DFT results

Crystal; Symmetry; Theory; Magnetization M [μB/atom]
CoC4O4·6H2O; P2_1/c; r2SCAN+U+rVV10; 0.1